Calculated properties

Compound, Theory, Remark, Result
the reaction CH3C(C)C* → CH2C(C)C* + H* on Ru(10-15), harmonic transition-state theory on optB88-vdW//rev-vdW-DF2, the same calculation in rev-vdW-DF2 missed its lab check on barriers, "log10(k1/s⁻¹), forward step, T = 200 °C 6.8; log10(k1/s⁻¹), forward step, T = 300 °C 7.8; log10(k1/s⁻¹), forward step, T = 400 °C 8.5; log10 of the reverse reaction rate per site in s⁻¹ at unit coverages and 300 °C 6.5"
reaction MoCp2Cl2* + H* → MoCp2Cl* + HCl* on Mo(110), harmonic transition-state theory on RPBE//rev-vdW-DF2, "the barrier may be far too high, as the path may not begin at the reactant's lowest pose; probably too high; only an estimate, as no saddle converged", "log10 of the forward rate coefficient in s⁻¹ per surface site at 200 °C, for unit coverages of the reactants -13.4; log10 of the forward rate coefficient in s⁻¹ per surface site at 300 °C, for unit coverages of the reactants -8.4; log10 of the forward rate coefficient in s⁻¹ per surface site at 400 °C, for unit coverages of the reactants -4.9; log10 of the reverse reaction rate per site in s⁻¹ at unit coverages and 300 °C -12.1"